Task: estimate the r2SCAN result for LuPd3Au in Cm.
Answer: theoretical band gap Eg 0.00 eV

Task: estimate the PBEsol+D3(BJ) result for Sn2S3Te in Pmc2_1.
Answer: theoretical band gap Eg 0.00 eV